Computed values

Task: estimate the r2SCAN meta-GGA result for O vacancy with added N near the amorphous HfO2/amorphous In2O3 interface (depth in a-In2O3 = 1.3 Å, relative to interface 1) (remark: one site in one model; one charge is only metastable; includes a wider rearrangement of the stack; an unsure charge correction; the same calculation in HSE06 missed its lab check).
Answer: ε(+3/+2) − E_VBM, a-In2O3 2.26 eV